crystal; functional; strongest infrared line wavenumber [cm^-1]; integrated molar absorption coefficient of the strongest IR band [km/mol]; total infrared absorption intensity [km/mol]; frequency of the highest polar LO mode [cm^-1]
ReO3-type AlF3; DFT-r2SCAN; 665; 872; 1501; 814